Simulation summary

r²SCAN+D3(BJ)-ATM gives the Sc-Ru-Zn-Ga compound Sc₄RuZnGa₂ in R3̄m a DOS within ~0.4 eV of EF of 0.434 states/eV per atom.
r2SCAN meta-GGA gives a Hf(Ti) center in Ti₂PS₂ in R3̄m (1 of 14 replaced) a DOS within ~0.4 eV of EF of 0.417 states/eV per atom.
HSEsol predicts that a Ta(Hf) center (12-fold site) in Hf₆VAs₂ (hafnium vanadium arsenide) in P31m (1 of 18 replaced) has a DOS within ~0.4 eV of EF of 0.523 states/eV per atom.
HSE06 hybrid DFT gives a v(Sc)[0] center in Y-Sc-In-Al compound YScInAl in F4̄3m (32 atoms per supercell) a DOS within ~0.4 eV of EF of 0.397 states/eV per atom.